DFT results

According to r2SCAN-L, Hf2Zr3N4 (P-3m1) (+3% biaxial strain in the (0001) plane, other dimensions held) has an energy relative to the unstrained structure of 35.87 meV/atom and an average in-plane normal stress (+ tensile, − compressive) of 14.11 GPa.
According to DFT-r2SCAN, La12PdAuIn4 (P-62m) (biaxially strained by -2.25% in the (0001) plane) (remark: doubtful) has an energy relative to the unstrained structure of 4.963 meV/atom.